DFT results

We ran HSE06 on LaTaO4 [P2/c] and found that its calculated smallest valence-to-conduction band separation at the same k-point is 5.82 eV.
When CuAlTe2 [I-42d, No. 122] is calculated with HSE06, the calculated smallest valence-to-conduction band separation at the same k-point is 2.20 eV. Experiment gives it a band gap of 2.06 eV.
We ran HSE06 on RbNdW2O8 [C2/c] (remark: 4f levels left out) and found that its calculated smallest valence-to-conduction band separation at the same k-point is 5.31 eV.
We ran HSE06 on PtSi3P2 [P1, No. 1] and found that its calculated smallest valence-to-conduction band separation at the same k-point is 1.70 eV.